Simulation summary

InGa2AlS6 [R3] was studied in GW (G0W0 from PBE), where its calculated energy band gap equals 2.1 eV.
TaTiW2 [F-43m] was studied in PBEsol, where its frequency of the lowest Γ-point optical mode (negative values denote imaginary frequencies) equals 146.7 cm-1.
Within rev-vdW-DF2, SnBi2Te4 [I-4m2] (ε_[001] = +1%, uniaxial) is found to have a volume of 37 Å3/atom.
Within PBE+D3(BJ), ordered InSe0.5S0.5 [R3m] (biaxial ε∥ = +1.5%, (0001) plane) is found to have a unit cell dimension a of 4.019 Å, a lattice constant c of 24.22 Å, a calculated density of 5.009 g cm⁻³, an average nearest-neighbor distance ⟨dNN⟩ of 2.612 Å, a minimum first-shell coordination distance d_min of In of 2.569 Å and a longest In bond length in the first coordination shell of 2.798 Å.
Within LDA, ordered NiGe0.5Si0.5 [Pmm2] (ε_[100] = +2.4%, uniaxial) is found to have an average DOS within approximately ±0.2 eV of the Fermi level of 0.287 states/eV per atom, an average vF of 5.940 10⁵ m/s, a total energy per atom referenced to zero strain of 1.122 meV atom⁻¹ and an axial stress under uniaxial loading (tensile positive) of 0.988 GPa.
Within PBE, AgCu2Al [R-3m] (at a pressure of 16 GPa) is found to have a volume of 13 Å3/atom.
LiRhPtBi [F-43m] (lattice parameters set to LiRhCuBi values) was studied in PBE, where its calculated energy band gap equals 0.0 eV.
Within PET-MAD-S 1.6 (machine-learned potential), Pt6Si5 [P21/m] is found to have a volume of 15 Å3/atom.
Within PBEsol, W2MoSi6 [C222] (+1.5% equibiaxial strain in (001), other strain components zero) (remark: without LO-TO splitting) is found to have a highest optical phonon frequency at Γ of 410 cm-1.
Within PBEsol, PbVCSn [P3m1] is found to have a formation energy of 0.8 eV per atom.
Au3Pd2Cu2Al2 [P3m1] (ε_[0001] = -0.75%, uniaxial) was studied in PBEsol, where its unit cell dimension a equals 4.338 Å, its lattice constant c equals 8.164 Å, its calculated density equals 12.29 g cm⁻³, its average nearest-neighbor distance ⟨dNN⟩ equals 2.569 Å, its minimum first-shell coordination distance d_min of Au equals 2.567 Å and its longest Au bond length in the first coordination shell equals 3.097 Å.
Ga3AlAs2Bi2 [Cm] was studied in PET-OMat-S (machine-learned potential), where its volume equals 28 Å3/atom.
Within PBE, Fe2CoPt5Ni2 [P4mm] (biaxial ε∥ = -1%, (100) plane) is found to have a volume of 13 Å3/atom.
Ta2NbN3 [Imm2] (ε_[010] = -0.75%, uniaxial) was studied in PBEsol, where its volume equals 11 Å3/atom.
La2O2Te [I4/mmm] was studied in SevenNet-l3i5+D3(BJ) (machine-learned potential) (remark: without LO-TO splitting), where its highest optical phonon frequency at Γ equals 412 cm-1.
Within PBEsol, a sheet of CrNbSe4 (biaxially strained in plane by +1.2%) is found to have a net magnetization of 0.4 Bohr magnetons per atom.